Simulation summary

* trisilylamine adsorbed on bare TiN(111), ending in Ti, coverage 1.08 per nm², intact: vdW-DF2 (remark: may include a change of the slab's magnetic state; at best metastable, as a reacted form is lower in r2SCAN+rVV10) shortest N_ads–Ti_surf bond distance 2.13 Å